DFT results

CaHgGe (calcium mercury germanide) [P6_3/mmc, hexagonal] by PET-OMat-S (machine-learned potential) -> shear modulus (VRH average) 23.46 GPa, isotropic Young's modulus in the Voigt–Reuss–Hill (VRH) scheme 59.14 GPa, stiffness matrix element C11 90.29 GPa, stiffness matrix element C12 42.92 GPa, stiffness matrix element C13 24.21 GPa, stiffness matrix element C33 42.75 GPa
BeHg3Te4 [I-42m] by r2SCAN -> shear modulus (VRH average) 18.22 GPa, isotropic Young's modulus in the Voigt–Reuss–Hill (VRH) scheme 48.07 GPa, stiffness matrix element C11 59.91 GPa, stiffness matrix element C12 36.68 GPa, stiffness matrix element C13 36.77 GPa
Li2MnCl4 [I-42m] by PBEsol -> shear modulus (VRH average) 5.10 GPa, isotropic Young's modulus in the Voigt–Reuss–Hill (VRH) scheme 13.47 GPa, stiffness matrix element C11 14.58 GPa, stiffness matrix element C12 9.58 GPa, stiffness matrix element C13 11.84 GPa, stiffness matrix element C33 19.41 GPa
BiLa4Mg4O2Sb3 [Amm2, orthorhombic] by MACE-MPA-0 (machine-learned potential) -> shear modulus (VRH average) 28.71 GPa, isotropic Young's modulus in the Voigt–Reuss–Hill (VRH) scheme 74.00 GPa, ν_VRH 0.289, longitudinal wave speed cL in a polycrystal 3.952 km/s, transverse elastic wave velocity in the polycrystal 2.153 km/s, θD from elastic constants 247.5 K
Pa-Ru-In compound PaRu2In [Fm-3m, cubic] by PBEsol -> shear modulus (VRH average) 24.87 GPa, isotropic Young's modulus in the Voigt–Reuss–Hill (VRH) scheme 71.50 GPa, stiffness matrix element C11 220.1 GPa, stiffness matrix element C12 174.9 GPa, stiffness matrix element C44 26.53 GPa, ν_VRH 0.437
MgIn2Se4 (magnesium indium selenide) [P-42m, tetragonal] by PBEsol -> shear modulus (VRH average) 16.19 GPa, isotropic Young's modulus in the Voigt–Reuss–Hill (VRH) scheme 41.68 GPa, stiffness matrix element C11 48.56 GPa, stiffness matrix element C12 32.40 GPa, stiffness matrix element C13 24.28 GPa
CdO [Fm-3m] by r²SCAN+rVV10 -> shear modulus (VRH average) 55.41 GPa, isotropic Young's modulus in the Voigt–Reuss–Hill (VRH) scheme 148.5 GPa, ν_VRH 0.340, longitudinal wave speed cL in a polycrystal 5.292 km/s, transverse elastic wave velocity in the polycrystal 2.604 km/s, θD from elastic constants 369.8 K [observed: Debye temperature 450 K]
TlCuSe (thallium copper selenide) [P6_3/mmc, hexagonal] by PBEsol -> shear modulus (VRH average) 15.92 GPa, isotropic Young's modulus in the Voigt–Reuss–Hill (VRH) scheme 43.13 GPa, stiffness matrix element C11 92.94 GPa, stiffness matrix element C12 68.17 GPa, stiffness matrix element C13 31.12 GPa, stiffness matrix element C33 48.72 GPa